DFT results

Formula & Case & Functional & Remark & Result \\
\hline
added fluorine atom in amorphous TiN & single cell, lowest-energy site, Ti neighbors at 2.07, 2.14 and 2.57 Å, no ZPE & RPBE on rescaled r2SCAN geometries & not checked against measurements; a cell of the glass isn't fully settled; a most stable site has a host atom moved to another place, and a lower one may have been missed; a learned potential made the glass & solution energy at the most stable site (per atom, from F2 gas) -4.20 eV \\
added oxygen atom in amorphous Ru37Ta37N26 & not ZPE-corrected, mean across cells & r2SCAN & not checked against measurements; a learned potential made the glass & solution energy at the most stable site (per atom, from triplet O2 gas) -3.43 eV \\